Calculated properties

compound, system, theory, remark, ⁶⁷Zn quadrupole coupling C_Q (eQV_zz/h) [MHz]
amorphous InGaZnO₄ quenched at 270 K/ps, "Zn atom (bonded to 4 O at 1.95 to 2.05 Å), sample 5, generated by quenching, no defect introduced", HSE06 on r²SCAN geometries, such values missed their lab check; a learned potential made the glass, 21.2